DFT results

compound	space group	method	remark	ω_max(Γ) [1/cm]
Sc2RuNi	P4/mmm	vdW-DF3-opt1	without LO-TO splitting	322